GGA-PBEsol gives the alpha-cristobalite beryllium difluoride(001) surface (d_slab = 5.0 Å) a surface energy of 0.75 J m⁻².
vdW-DF-cx predicts that the Pt₂Al₃(112̄0) surface (P3̄m1) (d_slab = 8.4 Å) has a density of electronic states g(E) within roughly 0.2 eV on either side of the Fermi level of 0.271 states/eV per atom.
GGA-PBEsol predicts that Cᵢ⁰ in Hf₃TiIr₁₂ (P4/mmm) (calculated in a cell of 32 atoms) has a density of electronic states g(E) within roughly 0.4 eV on either side of the Fermi level of 0.555 states/eV per atom.
r2SCAN+rVV10 predicts that Nb₂VS₆ (Cm) (remark: doubtful: it includes the strain energy of another functional's geometry) has an enthalpy of formation of -1.24 eV per atom.